Computed values

orthorhombic bismuth selenobromide (BiSeBr) in Pnma, (101) facet, outermost layer Br, subsurface Br and Bi; r²SCAN+rVV10; occupied surface-state level above the bulk VBM: 0.14 eV; mean tensile surface stress (τ_11 + τ_22)/2: -0.2 N/m